Computed values

Within BEEF-vdW, Hf2TiN2 [No. 166] (+2.25% [0001]/[1-100] shear strain) is found to have an energy relative to the unstrained cell of 2.491 meV/atom and a shear stress of 2.567 GPa.
Within TM, zinc-blende MgSe (+1.2% biaxial strain parallel to (111)) is found to have an energy relative to the unstrained cell of 1.984 meV/atom and a mean in-plane stress, positive in tension of 1.028 GPa.
ordered Ga0.5Al0.5Sb [No. 160] (-1.2% biaxial strain parallel to (0001)) was studied in PBEsol, where its energy relative to the unstrained cell equals 3.542 meV/atom and its mean in-plane stress, positive in tension equals -1.473 GPa.
Within vdW-DF3-opt2, zinc-blende Si0.5Ge0.5 (+1.5% [001]/[110] shear strain) is found to have an energy relative to the unstrained cell of 1.038 meV/atom and a shear stress of 1.031 GPa.
Within PBEsol, Rb2NaP [P63/mmc] (-0.75% biaxial strain in the (0001) plane) is found to have an energy relative to the unstrained cell of 0.468 meV/atom and a mean in-plane stress, positive in tension of -0.263 GPa.
Cd2HgZn3S6 [No. 156] (+1% biaxial strain parallel to (10-10)) was studied in r2SCAN, where its energy relative to the unstrained cell equals 1.491 meV/atom and its mean in-plane stress, positive in tension equals 1.059 GPa.
ordered BeCdZn0.5Hg0.5S3 [No. 8] (+1.5% [100]/[010] shear strain) was studied in r2SCAN, where its energy relative to the unstrained cell equals 0.247 meV/atom and its shear stress equals 0.257 GPa.
Within PET-OMat-S (machine-learned potential), ZrTa2C [No. 65] (-1% biaxial strain parallel to (001)) is found to have an energy relative to the unstrained cell of 4.389 meV/atom and a mean in-plane stress, positive in tension of -4.281 GPa.
rock-salt InP [Fm-3m] (-1% biaxial strain in the (110) plane) was studied in GFN1-xTB (tight binding), where its energy relative to the unstrained cell equals 2.231 meV/atom and its mean in-plane stress, positive in tension equals -1.907 GPa.
Within SevenNet-0 (machine-learned potential), AlB2N3 [No. 119] (+1.5% biaxial strain parallel to (110)) is found to have an energy relative to the unstrained cell of 4.677 meV/atom and a mean in-plane stress, positive in tension of 6.704 GPa.
Within MACE-MPA-0 (machine-learned potential), ordered Sr0.5Ca0.5O [No. 141] (+3% uniaxial strain parallel to [110]) is found to have an energy relative to the unstrained cell of 6.321 meV/atom and a uniaxial stress, positive in tension of 4.194 GPa.
chalcopyrite ZnSiP2 [I-42d] (-3% uniaxial strain along [110], other dimensions held) was studied in PET-OMat-S (machine-learned potential), where its energy relative to the unstrained cell equals 9.677 meV/atom and its uniaxial stress, positive in tension equals -5.450 GPa.
B2NP [No. 156] (+3% biaxial strain parallel to (11-20), zero out-of-plane strain) was studied in PBEsol, where its energy relative to the unstrained cell equals 27.76 meV/atom and its mean in-plane stress, positive in tension equals 15.85 GPa.
Within r2SCAN+rVV10, CdCN2 [No. 166] (-1.5% uniaxial strain parallel to [11-20]) is found to have an energy relative to the unstrained cell of 0.790 meV/atom and a uniaxial stress, positive in tension of -1.298 GPa.
Within AM05, chalcopyrite MgSiP2 (-2% uniaxial strain parallel to [110]) is found to have an energy relative to the unstrained cell of 1.943 meV/atom and a uniaxial stress, positive in tension of -1.484 GPa.
tetragonal BaO2 (+1.2% [001]/[110] shear strain) was studied in r2SCAN, where its energy relative to the unstrained cell equals 0.232 meV/atom and its shear stress equals 0.377 GPa.
Within GFN1-xTB (tight binding), ordered Sn0.25Si0.75 [No. 59] (-1.5% uniaxial strain parallel to [010]) is found to have an energy relative to the unstrained cell of 1.662 meV/atom and a uniaxial stress, positive in tension of -1.482 GPa.
Within r2SCAN+D4, SrZnO2 [R-3m] (-2% biaxial strain in the (10-10) plane) is found to have an energy relative to the unstrained cell of 6.651 meV/atom and a mean in-plane stress, positive in tension of -2.853 GPa.
Within N12, Na2TlInBr4 [No. 10] (+1.5% uniaxial strain parallel to [100]) is found to have an energy relative to the unstrained cell of 0.210 meV/atom and a uniaxial stress, positive in tension of 0.231 GPa.
m-HfO2 (+2.25% [001]/[010] shear strain) was studied in PBEsol, where its energy relative to the unstrained cell equals 1.776 meV/atom and its shear stress equals 2.209 GPa.
Within PET-OMAD-S+D3(BJ) (machine-learned potential), AgTaCl6 [No. 148] (+1.5% biaxial strain parallel to (0001), zero out-of-plane strain) is found to have an energy relative to the unstrained cell of 1.841 meV/atom and a mean in-plane stress, positive in tension of 0.806 GPa.
FeRu3Ga12 [No. 38] (+3.6% biaxial strain parallel to (001), zero out-of-plane strain) was studied in PBEsol, where its energy relative to the unstrained cell equals 34.64 meV/atom and its mean in-plane stress, positive in tension equals 8.381 GPa.
Within PBEsol+D3(BJ), ordered Cd0.6Hg0.4Se [No. 160] (-1% biaxial strain parallel to (10-10)) is found to have an energy relative to the unstrained cell of 1.415 meV/atom and a mean in-plane stress, positive in tension of -0.600 GPa.
Li2TlGaTe4 [No. 82] (+1% uniaxial strain parallel to [001]) was studied in PBEsol+D3(BJ), where its energy relative to the unstrained cell equals 0.167 meV/atom and its uniaxial stress, positive in tension equals 0.192 GPa.